Calculated properties

According to r²SCAN, an additional O atom in a-Ni50Zr50 (in one cell, at the highest saddle of the easiest endless path, with nearby atoms Ni 1.92, Zr 2.05, Zr 2.09, Zr 2.45 Å away) (remark: a learned potential made the glass) has a lowest (imaginary) vibrational frequency of O in the frozen host, of three modes of 144 cm-1, a partial-Hessian vibrational frequency (only the O atom displaced, middle of three modes) of 390 cm-1 and a ν_max of the three O modes (host fixed) of 544 cm-1. According to rev-vdW-DF2, Ru(acac)2(CO)2* ⟶ Ru(acac)2(CO)* + CO* over Ru(10-15) at a precoverage of 5.9 O nm⁻² (1.69 nm² cell, acac: acetylacetonate) (remark: this method missed its lab check on clean surfaces' barriers; the layer rearranges into a higher form than its reference, and a lower one may exist; the search may have missed a lower arrangement of the layer) has a reaction barrier measured from the adsorbed reactant of 0.13 eV. According to r²SCAN, the Ca-vacancy pair (Ca(Hf)–V(O)) in monoclinic hafnium oxide (P2_1/c) (defect charge 0, O site with CN = 3, host d(O–Hf) = 2.04–2.14 Å) has a q_Bader(O) for one atom 2.2 Å from the defect center of -1.29 e, a q_Bader(O) for one atom 2.3 Å from the defect center of -1.29 e, an average Bader charge of 2 O atoms 2.5 Å from the defect center of -1.34 e, a q_Bader(Hf) for one atom 2.8 Å from the defect center of 2.59 e, a q_Bader(O) for one atom 2.8 Å from the defect center of -1.32 e and a Bader charge of one O atom 3.1 Å from the defect center (lower value of the 2 types at that distance) of -1.38 e. At the r2SCAN (VASP) level, hydrogen interstitial at an intrinsic-type stacking fault with (111) fault plane in carbon (Fd-3m) (net charge +1 e) (remark: not checked against measurements; a relaxation didn't converge) shows a defect–fault interaction energy at the energetically preferred fault site, negative if attractive of -0.194 eV. At the PBEsol on HSE06 geometries level, the La-La pair (La(Hf)–La(Hf)) in hafnon (hafnium silicate) (charge -1, spin 1/2, about C2h symmetry, nucleus: O with 1 Si at 1.60 Å, 1 Hf at 2.09 Å and 1 La at 2.50 Å, 2.47 Å from the atom with the most spin, mean of 2 alike) (remark: the sign means little, as η is near 1) shows a ¹⁷O quadrupolar coupling constant C_Q of 2.66 MHz. At the RPBE level, a regular Si-O bond near the interface of SiO2 on GaN(1-100) (1.3 Å into the amorphous SiO2 from interface 1, total charge 0, reaction: Si-O + H2O → Si-OH + H-O) (remark: one path at one site in one model; the bonds that change differ from those named; may include a change elsewhere in the stack; not checked against measurements) shows an E_TS − E_IS of 2.14 eV, a reverse reaction barrier of 1.99 eV and an energy change of the reaction (products minus reactants) of 0.15 eV. At the RPBE on rescaled r2SCAN geometries level, a free-standing 0.85 nm thick (110) film of OsAl (Pm-3m) (4 atomic layers) shows a g(E_F), electronic density of states per atom at the Fermi level of 0.853 states/(eV atom). According to r²SCAN, an O atom (bonded to 2 Ga and 1 Zn; 3.06 Å from the defect) at interstitial H (charge -1; as H on metal; nearest metals Zn at 1.7 Å, Zn at 1.9 Å, Zn at 2.0 Å, Zn at 3.1 Å and Zn at 3.4 Å) in a-InGaZnO (In:Ga:Zn = 1:3:6) (remark: such values missed their lab check; a learned potential made the glass; usually not the lowest form at this charge; includes a lasting rearrangement of the glass) has an oxygen-17 quadrupolar coupling C_Q of 4.68 MHz and a η_Q of 0.47. At the r2SCAN ΔSCF on HSE06 geometries level, an N atom (bonded to 4 Si at 1.86 to 1.95 Å; 3.2 Å from the defect's centre; 3.8 Å into the amorphous Si3N4 from the interface at the Ga face (0001) of GaN) at an N vacancy (charge +1; 5.3 Å into the amorphous Si3N4 from the interface at the N face (000-1) of GaN) in a stack of Si3N4/GaN (polar faces) (remark: atoms' shifts narrowly missed their lab check; one small model of the interface; includes a wider rearrangement of the stack; atoms move off their sites; a bond of the stack has broken) shows a change in the same atom's N 1s binding energy on introducing the defect of 1.67 eV. At the HISS level, an N vacancy near the interface of Si3N4 on the polar faces of Al0.25Ga0.75N (5.9 Å into the Al0.25Ga0.75N from interface 2, the N face, (000-1), of Al0.25Ga0.75N against Si3N4, total charge +1, reaction: the N vacancy + H2 → 2 H on its cations) (remark: one path at one site in one model; the start is hardly a minimum; not checked against measurements) shows an E_TS − E_IS of 0.00 eV and an energy change of the reaction (products minus reactants) of -2.41 eV. At the HSE level, Ge DB with Ge_2O backbonding near the HfO2/Ge(001) interface (0.4 Å into the Ge from interface 2, the lower (001) face of Ge against HfO2, total charge 0, reaction: Ge-H + H′2 → Ge-H′ + HH′) (remark: one path at one site in one model; an end point may not be fully relaxed; the path dips below its start; not checked against measurements) shows an energy of the reaction's starting structure, taking the isolated uncharged passivated site plus H2 in vacuum as zero of 0.63 eV. At the HSE level, the Cd-In pair (Cd(Ga)–In(Ga)) in gallium nitride (charge 0, spin 1/2, about Cs symmetry, nucleus: N with 3 Ga at 1.94 to 1.95 Å and 1 Cd at 2.25 Å, with the most spin) shows a N_p↑ − N_p↓ in the atom's PAW sphere of 0.364 electrons. At the LC-ωPBE-D3(BJ)/SMD//B3LYP-D4 level, Ti-O bond scission in Ti(OH)3-OSi(OH)3 (Ti silicate cluster model) by H2O2 in water without O-O bond cleavage (with 3 extra explicit water molecules and 1 M etchant, route where the new group first attaches to the metal) (remark: this method missed its lab check; the change with temperature is unreliable; the metal has fewer neighbors than in many solids, so may react far more easily than its film; the metal may hold too few waters; ωB97M-V's barriers on metals are below measured ones; forms with a further bridge, which can be much lower, were left out) shows a log10(k_Eyring/s⁻¹) per bond at 80 °C with 1 mol/L etchant of 6.4. At the RPBE//r2SCAN+rVV10 level, the etch step HCl(g) → Cl (on 1 Ga) + H (on 1 P) (HCl splitting its H-Cl bond, starting over Ga and P) on unpassivated GaP(110) surface (1.25 nm² surface cell) (remark: not checked against measurements) shows a binding energy of the reactant on the surface before reaction (negative if bound) of 0.07 eV, a reaction energy ΔE_r from the isolated reactants to the product of -0.80 eV and an E_product − E_reactants for the same dissociation (reactants separated, product the lowest in energy found and possibly bonded otherwise than written) of -1.00 eV. At the r2SCAN + Landauer transport level, O at the grain boundary of a Σ3 (112)[1-10] symmetric tilt bicrystal of fcc Ir (interstitial dopant, areal concentration 5.52×10¹⁸ m⁻²) (remark: this method missed its lab check on pure metals' clean boundaries; may not be converged) shows a RA_doped − RA_clean of 0.114 fΩ m², an AR of 0.688 fΩ m², a mean probability of electron backscattering at the interface of 57.9 % and an area-normalised Landauer conductance, G/A of 0.8413 ×10¹⁵ S/m². At the binary-encounter-Bethe (BEB) theory on G0W0 levels//ωB97X-D3(BJ) level, gaseous SeH(NiPr2) (name: (diisopropylamido)hydridoselenium) (remark: not checked against measurements) shows a total electron ionization cross section at 70 eV of 25.1 Å², a total electron ionization cross section at 100 eV of 24.1 Å², a total electron ionization cross section at 200 eV of 18.7 Å², a total electron ionization cross section at 500 eV of 10.8 Å² and a total electron ionization cross section at 1000 eV of 6.49 Å². According to PBEsol on HSE06 geometries, a N-vacancy complex (N(Ge)–V(Ge)) in germanium (at the measured lattice, charge -2, spin 1/2, about Cs symmetry, nucleus: N with 3 Ge at 1.94 to 1.95 Å, part of the defect, 4.18 Å from the atom with the most spin) (remark: probably depends on the cell's size; sensitive to the k-mesh) has a ¹⁴N Fermi contact hyperfine constant of 0.16 MHz, a ¹⁴N anisotropic hyperfine constant b (A∥ = a + 2b) of 0.26 MHz, an e²Qq/h (¹⁴N) of -4.25 MHz and a Voronoi spin population of the atom of 0.005 electrons. At the RPBE ΔSCF on r2SCAN+rVV10 geometries level, a surface W atom (bonded to 10 W, and to N and Ta of the adsorbate; 0.2 Å above the adsorbate-free surface's top heavy atom; one of 2 alike) beside intact adsorbed Ta(NMe2)5 on adsorbate-free W (110) facet (0.88 nm⁻² coverage) (remark: its lab check passed, but had no case like this; partly dissociated, with a bond stretched by over 18%; at best metastable, as a reacted form is lower) shows a binding energy of the W 4f7/2 photoemission line (zero at the Fermi level, calibrated using one measured line) of 31.28 eV and a XPS chemical shift of W 4f7/2 from the substrate component of -0.11 eV. At the DD-r2SCAN level, Zn-site Cr (Cr(Zn)) in zinc oxide (μ_tot(q = +2) = 2 μB, μ_tot(q = +1) = 3 μB) (remark: from an extrapolated curve; such barriers missed their lab check, and real ones can be far lower) shows a classical e⁻ capture barrier (CCD curve crossing, q_initial = +2) of 0.02 eV. At the r2SCAN+rVV10 level, magnesium-doped HfO2 in the polar Pca2_1 phase, Mg on 6.25% of cation sites with compensating V_O on 3.12% of O sites (epitaxially strained to the (111) plane of the polar phase at -2% biaxial strain, in its own lowest-energy orientation, single Hf30Mg2O62 SQS) shows a cell volume divided by the number of cation sites of 32.38 Å^3 and a (σ_xx + σ_yy)/2 with z along the plane normal, tensile positive of -7.7 GPa. At the r2SCAN-D4/SMD//B3LYP-D4 level, the aqueous cleavage of the Si-O bond of Si(OH)3-OSiH3 (a cluster model of SiO2) by H3PO4 (no further explicit waters, etchant at 1 mol/L, associative path) (remark: this method missed its lab check) shows a Δ‡G at 25 °C (greatest increase from the reactants or any preceding local minimum) of 72.5 kJ mol⁻¹ and a log10(k_Eyring/s⁻¹) per bond at 25 °C with 1 mol/L etchant of 0.1. According to rev-vdW-DF2, atomic Cl adsorbed on Si-terminated Mo3Si(110) precovered with 17.0 O per nm² (1.35 nm² cell) (remark: the surface itself rearranges; the layer rearranges into a lower form than its reference; an adsorbed state may be short-lived; the layer has a lower arrangement that the search missed; the search may have missed a lower arrangement of the layer; may include a further rebuilding of the surface) has a closest Cl(ads)–Si(surf) contact of 2.02 Å. According to GGA-PBEsol, F diffusion along the coincidence interface of Rh(111) with N-terminated TiN(111) (matched at 16:13 surface cells, rotated by 13.9°, TiN strained by -0.4% and -0.4%) (remark: the same calculation in r2SCAN missed its lab check; an idealized interface; metastable, as the host can rebuild around the defect; some host atoms leave their sites in the lowest form) has a diffusion barrier of interstitial F along [-101] of 1.29 eV and a diffusion barrier of interstitial F along [1-21] of 1.29 eV. At the r2SCAN on r2SCAN+rVV10 geometries level, a free-standing (10-10) film of 6 cation layers cut from wurtzite (P63mc) AlN (3×2 cell, bare, doped with 1 Ga for Al per 92 Å² cell, dopants in the outermost cation layer) (remark: the same calculation in r2SCAN+rVV10 missed its lab check) shows a ΔE_seg(Ga) relative to the middle of the film, < 0 if favorable of -0.361 eV per Ga.